Simulation summary

rev-vdW-DF2 predicts that CH3C(CH2)CH3* → CH3C(CH2)CH2* + H* on Ru(0001) (remark: not checked against measurements) has a reaction energy for separately adsorbed reactants and products of -0.48 eV.
DFT-r2SCAN predicts that a Ga atom (with a share of the trapped electrons; neighbours O at 1.82, 2.00 and 2.01 Å; H at 2.18 Å; nearest metal Ga at 2.46 Å; 1.61 Å from the defect) at an O vacancy holding one H (charge -1; as H on metal; the missing O was bonded to 2 Ga and 1 Zn; nearest metals Ga at 1.6 Å, Ga at 1.7 Å, Zn at 2.1 Å, Zn at 2.6 Å and Zn at 3.5 Å) in Ga-Zn-O in the amorphous phase (Ga:Zn at. ratio 1:2) (remark: a learned potential made the glass; metals trap two of the electrons, and in HSE06 such forms are almost never as stable as charge +1) has an increase in s-electron count within the atomic sphere relative to the same atom without the defect of 0.10.
transition-state theory on r2SCAN+rVV10 gives the reaction O-H* + RuCp2 → O-Ru(C5H5)* + CpH (RuCp2 = bis(cyclopentadienyl)ruthenium) at a full inhibitor layer of bis(dimethylamino)dimethylsilane (bound by SiMe2(NMe2)2 + H* → SiC4H12N* + C2H7N; 2.1 per nm²), less one molecule per cell, on amorphous SiO2 with 4.1 OH per nm² (1.45 nm² cell, gas at 10 Pa) (remark: not checked against measurements; one patch of a glass that a learned potential made; the reference layer relaxed to a lower form; the slab has a lower form; with estimated vibrations) a decadic logarithm of the rate constant for release of the gaseous product from the surface in s⁻¹ at 250 °C of 6.9 and a log10 of the probability of reaction per gas-surface collision at 250 °C of -21.0.
r2SCAN+rVV10//rev-vdW-DF2 gives the reaction CH3N* → CH2N* + H* on W(110) (remark: the same calculation in rev-vdW-DF2 missed its lab check) a forward activation barrier from the adsorbed reactant of 0.49 eV.
r2SCAN with a full core hole predicts that the mean spectrum of 8 random O atoms in a-InGaZnO4 (cooling rate 270 K/ps) (melt-quench model no. 4, without defects, 1 eV smearing, energy calibration from the experimental ZnO peak position) (remark: such values missed their lab check; a learned potential made the glass) has a photon energy at which the O K-edge absorption cross section first reaches 0.25 Mb of 531.80 eV, a normalized first moment of the O K-edge XAS spectrum over 528–548 eV of 538.45 eV, an oxygen K-edge absorption peak energy (1st of 2 peaks) of 534.0 eV and a position of the 2nd of 2 oxygen K-edge absorption peaks of 538.7 eV.
r2SCAN-D4/SMD//B3LYP-D4 with no outer waters predicts that the aqueous conversion of [In(CH3S)(H2O)5]²⁺ (distorted octahedral, singlet, ligand bound by 1 thiol S) to [In(CH3S)(H2O)6]²⁺ (pentagonal bipyramidal, singlet, ligand bound by 1 thiol S) (balanced by liquid water; ligand, in any protonation state: methanethiolate) (remark: not checked against measurements) has a standard Gibbs energy change at 25 °C of 16.1 kJ mol⁻¹.
rev-vdW-DF2 gives Hf(NH2)I2* → Hf(HI)(NH)I* on Hf/N-terminated HfN(100) (remark: the program warned about an electronic state) a TS N···H distance (bond cleavage) of 2.53 angstrom, an I-H bond length in the transition state (forming bond) of 1.64 angstrom, an absolute value of the transition-state imaginary frequency, frozen slab of 310 cm⁻¹, a transition-state net Bader charge of the adsorbate of -0.55 e and a zero-point energy correction to the forward activation energy of -0.19 eV.
r2SCAN+rVV10 gives tetragonal (P42/nmc) ZrO2 with La on 3.12% of the cation sites and Cl on 1.56% of the anion sites (stress-free, one quasi-random Zr31LaO63Cl cell) (remark: this method missed its lab check; the tetragonal cell is distorted, and is tetragonal only on average; functionals disagree widely) a mean static relative permittivity at constant strain of 50.6, a smallest principal static relative permittivity, strain-clamped of 19.8, an intermediate principal static dielectric constant (strain-clamped) of 57.7 and a largest principal static dielectric constant at fixed strain of 74.4.